DFT results

Crystal; Symmetry; Theory; Lowest zone-center optical phonon frequency (negative if imaginary) [cm⁻¹]; Orientationally averaged electronic relative permittivity ε_r,∞; n_∞ (orientational average); n_e − n_o
Cd2 Ge1 O4; I-42m; r2SCAN+D3(BJ)-ATM; 88.77; 3.490; 1.868; -0.041